## Cs2MgH4 (I4/mmm), neutral Va_H defect (6-fold site), supercell of 63 atoms
r2SCAN results
net spin moment of the cell: 1 μB
largest spin moment on one atom: 0.023 μB

## CaLa2O4 (Fd-3m), Cl_O defect, sublattice concentration 1/16
LDA results
remark: doubtful: the moment doesn't fit the electron count, so bands are partly filled on this k-mesh
net spin moment of the cell: 0.879 μB
largest spin moment on one atom: 0.228 μB

## ordered Sc0.875Ga0.125N (C2/m), neutral Va_Sc defect (site 2 of 4), supercell of 32 atoms
PBEsol results
remark: doubtful
net spin moment of the cell: 0.309 μB
largest spin moment on one atom: 0.072 μB

## Cd4Zn4S5Te3 (P3m1), neutral Te vacancy (next to 4 Zn), 48-atom cell
vdW-DF2 results
net spin moment of the cell: 0.044 μB
largest spin moment on one atom: 0.007 μB

## FeB4O7 (Cmcm), Al_B defect (site 2 of 2), sublattice concentration 1/16
r2SCAN results
net spin moment of the cell: 16 μB
largest spin moment on one atom: 3.536 μB

## LiSr2CuO4 (P4/mmm), Mg_Li defect, sublattice concentration 1/4
WC results
remark: doubtful
net spin moment of the cell: 0.208 μB
largest spin moment on one atom: 0.057 μB

## Be3Zn4Te7 (R3m), Bi_Te defect (site 5 of 7), 3.57% Bi-doped
PBEsol results
remark: doubtful
net spin moment of the cell: 0.364 μB
largest spin moment on one atom: 0.048 μB

## chalcopyrite AgAlS2, Bi_S defect, sublattice concentration 1/16
SCAN+rVV10 results
net spin moment of the cell: 0.998 μB
largest spin moment on one atom: 0.259 μB

## Ba2CaSnSe4 (P2/m), In substituting for Sn, 1 in 4
r2SCAN results
net spin moment of the cell: 1 μB
largest spin moment on one atom: 0.337 μB

## ZnAl2O4 spinel (Fd-3m), Ni substituting for Al, 1 in 16
r2SCAN results
net spin moment of the cell: 1 μB
largest spin moment on one atom: 0.957 μB

## W3MoS5Te3 (P3m1), neutral Va_S defect (site 1 of 5), supercell of 36 atoms
LDA results
net spin moment of the cell: 0.003 μB
largest spin moment on one atom: 0.001 μB

## Sc3InAl2N6 (Pm), Pb_Sc defect (site 2 of 3), sublattice concentration 1/12
PBEsol results
remark: doubtful
net spin moment of the cell: 0.445 μB
largest spin moment on one atom: 0.077 μB